When the point defect Fe(i) in monoclinic HfO2 (net magnetization 3 μB (q = +1), 2 μB (q = 0)) is calculated with r2SCAN, the ΔQ (+1/0) is 7.26 amu^½ Å and the maximum ionic displacement between the +1 and 0 charge states is 0.86 Å.
When missing O atom near the interface of amorphous La2O3 with amorphous HfO2 (z = 0.5 Å into a-La2O3 (z = 0 at interface 1), bonding neighbors: 1 Hf, 3 La) is calculated with TASK (remark: one site in one model; the same calculation in HSE06 missed its lab check), the E_t − E_v (+1/0), a-La2O3 is 3.42 eV and the E_t − E_v (0/-1), a-La2O3 is 3.56 eV.
We ran r2SCAN with a full core hole on an O atom (neighbours In at 2.07 Å (which has 5 O), In at 2.08 Å (6 O), In at 2.08 Å (5 O)) in amorphous ternary oxide containing indium and zinc in a mole ratio of 2 to 1 (pristine, quenched model 5, 1 eV broadening, energies calibrated against the measured ZnO peak) (remark: such values missed their lab check; a learned potential made the glass) and found that its X-ray absorption onset E_onset at the O K edge (0.25 Mb criterion) is 531.58 eV, its normalized first moment of the O K-edge XAS spectrum over 528–548 eV is 538.39 eV, its position of the 1st of 4 absorption peaks at the O K edge is 533.5 eV, its energy of the 2nd of 4 peaks in the O K-edge XANES is 536.7 eV, its oxygen K-edge NEXAFS peak position (3rd peak out of 4) is 539.5 eV and its location of the 4th of 4 maxima in the O K-edge absorption cross-section is 544.3 eV.
We ran PBEsol on wurtzite-type GaN with strontium substituted on 25% and titanium on 25% of the cation sites (0 GPa, Ga24Sr12Ti12N48 quasirandom supercell, single configuration) (remark: not checked against measurements) and found that its kt2 (electromechanical coupling) is 5.2 %.
When O_i in a-InGaZnO4 is calculated with HSE06 (relaxed in HSE06) (remark: a learned potential made the glass; not checked against measurements; it may sooner change its charge at most sites; a lower hop is often missed), the standard deviation over sites of the lowest single-hop barrier (charge 0, the O-O bond passes to another pair of O) is 0.19 eV.
We ran r2SCAN on a N(O)-N(O) pair in B1 MgO (charge +4, C2v symmetry, local vibrational mode: the only one, mainly a stretch of N-N) and found that its E_kin(atom)/E_kin(mode) for the other of the two N atoms in the defect is 0.51, its fractional contribution of one of the defect's two nitrogen atoms to the kinetic energy of the mode is 0.49 and its angle of the mode eigenvector to a ⟨110⟩ axis at the second of the defect's two nitrogen atoms is 1 deg.
We ran r2SCAN+rVV10 on the point defect Co(Al) in ordered AlSb0.75As0.25 (space group P-43m) (atomically ordered alloy) and found that its number of unpaired electrons per defect of charge 0 is 2, its number of unpaired electrons per defect of charge -1 is 3, its Co site-projected magnetic moment inside the PAW augmentation sphere, defect charge 0 is 1.96 μ_B and its Co site-projected magnetic moment inside the PAW augmentation sphere, defect charge -1 is 2.23 μ_B.
When the point defect Pd(Hf) in ordered Hf0.5Zr0.5O2 (space group P-1) (ordered compound, μ_i set to the pure elements) is calculated with r2SCAN with HSE06 band edges (remark: not checked against measurements), the ΔH_f (E_F = E_VBM + E_g/2) is 10.74 eV and the most stable charge state with the Fermi level at midgap is -2 e.
We ran r2SCAN ΔSCF on HSE06 geometries on an O atom (bonded to 1 O at 1.44 Å and 2 Ga at 1.93 to 2.11 Å; 4.2 Å from the defect's centre; 5.7 Å into the amorphous InGaZnO4 from the other interface) at interstitial O (charge 0; 6.2 Å into the amorphous InGaZnO4 from the interface) in a stack of a-SiO2/a-InGaZnO4 stack (remark: atoms' shifts narrowly missed their lab check; one small model of the interface; includes a wider rearrangement of the stack; atoms move off their sites) and found that its ΔE_B(O 1s) referenced to the average line position inside the a-InGaZnO4 layer without the defect is 1.96 eV.
When substitutional Bi on the Ti site in amorphous Ru50Ti50 (arithmetic mean over sites) is calculated with r2SCAN (remark: not checked against measurements; a learned potential made the glass; only 1 site gave a value; sites were chosen for an easy hop of the host's atom), the E_bind to an adjacent Ti vacancy (> 0 for attraction) is 0.48 eV and the migration energy for exchange with a neighbouring Ti vacancy is 0.41 eV.
When gaseous Rh(CH3CH2O)F5 is calculated with r2SCAN-D4//ωB97X-D3(BJ) (remark: spin-contaminated; a ground state's spin is unsure; a species has a lower, rearranged form), the energy of the quartet relative to the doublet is -19.9 kJ/mol.
We ran HSE06 on r2SCAN geometries on an O atom (of a hydroxyl; neighbours Zn at 1.97 Å (which has 4 O), In at 2.14 Å (5 O), In at 2.55 Å (6 O); H at 0.974 Å; 0.97 Å from the defect) at interstitial H (charge +1; as a hydroxyl; nearest metals Zn at 2.3 Å, Ga at 2.6 Å, In at 2.6 Å, In at 2.7 Å and Ga at 2.9 Å) in non-crystalline In–Ga–Zn oxide with [In]:[Ga]:[Zn] = 2:3:1 (remark: such values missed their lab check; a learned potential made the glass) and found that its ¹⁷O NMR quadrupolar coupling parameter C_Q is -4.41 MHz and its EFG asymmetry parameter η is 0.63.
When an ordered monolayer of the amine C6H7N (R-NH2 → RNH2*, R = phenyl) on clean β-Ga2O3(010) (4.37 × 10¹⁴ molecules/cm², 3 per cell) is calculated with BEEF-vdW on rev-vdW-DF2 geometries (remark: not checked against measurements; the uncoated surface has a lower, rebuilt form), the ΔE_rxn per molecule (vs uncoated surface + gas, negative if favourable) is -1.23 eV.
We ran LAK with a full core hole on r2SCAN geometries on an O atom (neighbours Ga at 1.85 Å (which has 4 O), Zn at 1.97 Å (3 O), Zn at 2.04 Å (5 O), Zn at 2.21 Å (4 O); 2.92 Å from the defect) at an O vacancy (charge 0; the missing O was bonded to 1 Ga and 3 Zn; nearest metals Ga at 1.6 Å, Zn at 1.6 Å, Zn at 2.1 Å, Zn at 2.4 Å and Ga at 3.4 Å) in non-crystalline In–Ga–Zn oxide with [In]:[Ga]:[Zn] = 1:3:6 (remark: such values missed their lab check; a learned potential made the glass) and found that its change in oxygen K-edge X-ray absorption onset energy from that of the same atom without the defect is -0.08 eV and its O K-edge NEXAFS centroid shift referenced to the same atom without the defect is 0.20 eV.
We ran TASK on a Ga vacancy near the interface of Al2O3 on Ga-terminated GaAs(001) (6.1 Å into the GaAs from interface 1, the upper cation-terminated (001) face of GaAs against Al2O3, at a site bonded to 4 As) (remark: one site in one model; not converged with the cell's size; a broken-symmetry spin state; the same calculation in HSE06 missed its lab check) and found that its U_eff (q = -2) is 0.37 eV.
We ran r2SCAN+rVV10 on antipolar orthorhombic (Pbca) Hf0.25Zr0.75O2 with Al on 6.25% of the cation sites and compensating vacancies on 1.56% of the O sites (stress-free, one quasi-random Zr23Hf7Al2O63 cell) (remark: not checked against measurements) and found that its energy relative to the polar o-phase (Pca2_1) is 4.7 meV per formula unit.